GGA-PBE gives WN (space group P63/mmc) a density of states within about 0.4 eV of the Fermi level of 0.355 states/eV per atom.